Computed values

Compound; Symmetry; Functional; Result
Pd3IrTe8; C2/m; r2SCAN+rVV10; "exfoliation energy (E_exf) 40.2 meV/Å^2; layer exfoliation energy (ΔE_exf) 189 meV atom⁻¹; monolayer DOS at E_F 0.26 per eV per atom; Φ_monolayer 4.98 eV; vertical distance between the top and bottom atoms of a layer 2.89 Å"
NiCoS4; C2/m, no. 12; r2SCAN+rVV10; "exfoliation energy (E_exf) 39.7 meV/Å^2; layer exfoliation energy (ΔE_exf) 128 meV atom⁻¹; exfoliation energy without layer relaxation 48.8 meV/Å^2; exfoliation energy relative to a lower-energy bulk stacking 40.5 meV/Å^2; monolayer DOS at E_F 0.49 per eV per atom"
MgGeSe3; P21/m; r2SCAN+rVV10; "exfoliation energy (E_exf) 13.2 meV/Å^2; layer exfoliation energy (ΔE_exf) 32 meV atom⁻¹; exfoliation energy relative to a lower-energy bulk stacking 15.9 meV/Å^2; ionization potential (IP) of the isolated layer 5.84 eV; monolayer EA 4.69 eV"
CrSb2S6; C2/m, no. 12; r2SCAN+rVV10; "exfoliation energy (E_exf) 18.4 meV/Å^2; layer exfoliation energy (ΔE_exf) 69 meV atom⁻¹; monolayer DOS at E_F 0.40 per eV per atom; Φ_monolayer 5.55 eV; vertical distance between the top and bottom atoms of a layer 3.00 Å"
BSe; Fmm2; r2SCAN+rVV10; "exfoliation energy (E_exf) 16.2 meV/Å^2; layer exfoliation energy (ΔE_exf) 37 meV atom⁻¹; exfoliation energy relative to a lower-energy bulk stacking 17.2 meV/Å^2; ionization potential (IP) of the isolated layer 5.88 eV"
SrGeF4; P4/nmm; r2SCAN+rVV10; "exfoliation energy (E_exf) 19.1 meV/Å^2; layer exfoliation energy (ΔE_exf) 27 meV atom⁻¹; ionization potential (IP) of the isolated layer 6.35 eV; monolayer EA 1.06 eV"
C4H4CdN4O6; P21/c; r2SCAN+rVV10; "exfoliation energy (E_exf) 21.7 meV/Å^2; layer exfoliation energy (ΔE_exf) 38 meV atom⁻¹; exfoliation energy without layer relaxation 28.9 meV/Å^2; ionization potential (IP) of the isolated layer 7.11 eV; monolayer EA 4.60 eV"
As2Te3O11; P-1; r2SCAN+rVV10; "exfoliation energy (E_exf) 21.9 meV/Å^2; layer exfoliation energy (ΔE_exf) 65 meV atom⁻¹; ionization potential (IP) of the isolated layer 7.02 eV"
CsK2O; P-1, no. 2; r2SCAN+rVV10; "exfoliation energy (E_exf) 15.8 meV/Å^2; layer exfoliation energy (ΔE_exf) 90 meV atom⁻¹; monolayer DOS at E_F 0.60 per eV per atom; Φ_monolayer 2.25 eV; vertical distance between the top and bottom atoms of a layer 3.42 Å"
Zr3NbSe8; R-3m, no. 166; r2SCAN+rVV10; "exfoliation energy (E_exf) 18.3 meV/Å^2; layer exfoliation energy (ΔE_exf) 73 meV atom⁻¹; exfoliation energy relative to a lower-energy bulk stacking 20.7 meV/Å^2; monolayer DOS at E_F 0.22 per eV per atom; Φ_monolayer 5.31 eV"
CrPSe3S; C2/m, no. 12; r2SCAN+rVV10; "exfoliation energy (E_exf) 16.8 meV/Å^2; layer exfoliation energy (ΔE_exf) 60 meV atom⁻¹; ionization potential (IP) of the isolated layer 5.66 eV; monolayer EA 4.90 eV"
LiSO3F; C2/m; r2SCAN+rVV10; "exfoliation energy (E_exf) 15.0 meV/Å^2; layer exfoliation energy (ΔE_exf) 39 meV atom⁻¹; ionization potential (IP) of the isolated layer 8.44 eV; monolayer EA 1.37 eV; vertical distance between the top and bottom atoms of a layer 5.88 Å"
Y7C3OI6; Pmma, no. 51; r2SCAN+rVV10; "exfoliation energy (E_exf) 12.0 meV/Å^2; layer exfoliation energy (ΔE_exf) 31 meV atom⁻¹; monolayer DOS at E_F 0.22 per eV per atom; Φ_monolayer 3.95 eV; vertical distance between the top and bottom atoms of a layer 8.60 Å"
Ti5S8; Cm, no. 8; r2SCAN+rVV10; "exfoliation energy (E_exf) 22.3 meV/Å^2; layer exfoliation energy (ΔE_exf) 35 meV atom⁻¹; exfoliation energy relative to a lower-energy bulk stacking 22.7 meV/Å^2; monolayer DOS at E_F 0.44 per eV per atom; vacuum level difference between the two sides of the monolayer 0.12 eV"
TaPtSe5; Cmcm, no. 63; r2SCAN+rVV10; "exfoliation energy (E_exf) 19.6 meV/Å^2; layer exfoliation energy (ΔE_exf) 70 meV atom⁻¹; monolayer DOS at E_F 0.18 per eV per atom; Φ_monolayer 5.57 eV; vertical distance between the top and bottom atoms of a layer 3.94 Å"
AsP; C2/m, no. 12; r2SCAN+rVV10; "exfoliation energy (E_exf) 15.6 meV/Å^2; layer exfoliation energy (ΔE_exf) 79 meV atom⁻¹; ionization potential (IP) of the isolated layer 5.82 eV; monolayer EA 4.05 eV"
Mn(OH)Br; C2/m, no. 12; r2SCAN+U+rVV10; "exfoliation energy (E_exf) 24.9 meV/Å^2; layer exfoliation energy (ΔE_exf) 69 meV atom⁻¹; ionization potential (IP) of the isolated layer 5.80 eV; monolayer EA 2.06 eV; vertical distance between the top and bottom atoms of a layer 3.79 Å"
MnCrS4; P2/m, no. 10; r2SCAN+rVV10; "exfoliation energy (E_exf) 25.9 meV/Å^2; layer exfoliation energy (ΔE_exf) 85 meV atom⁻¹; monolayer DOS at E_F 0.38 per eV per atom; Φ_monolayer 6.37 eV; net magnetic moment of the monolayer 5.15 μB per formula unit"
indium monosulfide (InS); C2/m, no. 12; r2SCAN+rVV10; "exfoliation energy (E_exf) 25.9 meV/Å^2; layer exfoliation energy (ΔE_exf) 149 meV atom⁻¹; exfoliation energy without layer relaxation 35.2 meV/Å^2; ionization potential (IP) of the isolated layer 6.00 eV"
Ag2ZrTe3; P21/m; r2SCAN+rVV10; "exfoliation energy (E_exf) 18.6 meV/Å^2; layer exfoliation energy (ΔE_exf) 78 meV atom⁻¹; ionization potential (IP) of the isolated layer 4.85 eV; monolayer EA 4.45 eV"
Cu2PdTe6; P-31m, no. 162; r2SCAN+rVV10; "exfoliation energy (E_exf) 54.2 meV/Å^2; layer exfoliation energy (ΔE_exf) 250 meV atom⁻¹; monolayer DOS at E_F 0.82 per eV per atom; Φ_monolayer 4.99 eV; vertical distance between the top and bottom atoms of a layer 3.09 Å"
CaB5O8(OH)·H2O; P21/c; r2SCAN+rVV10; "exfoliation energy (E_exf) 41.4 meV/Å^2; layer exfoliation energy (ΔE_exf) 40 meV atom⁻¹; exfoliation energy without layer relaxation 52.7 meV/Å^2; ionization potential (IP) of the isolated layer 7.65 eV"
HgInSI; P3m1, no. 156; r2SCAN+rVV10; "exfoliation energy (E_exf) 14.7 meV/Å^2; layer exfoliation energy (ΔE_exf) 51 meV atom⁻¹; exfoliation energy relative to a lower-energy bulk stacking 15.0 meV/Å^2; vacuum level difference between the two sides of the monolayer 0.03 eV"
Ni2SbTe2; P6_3/mmc, no. 194; r2SCAN+rVV10; "exfoliation energy (E_exf) 28.1 meV/Å^2; layer exfoliation energy (ΔE_exf) 74 meV atom⁻¹; monolayer DOS at E_F 0.41 per eV per atom; Φ_monolayer 4.85 eV; vertical distance between the top and bottom atoms of a layer 5.14 Å"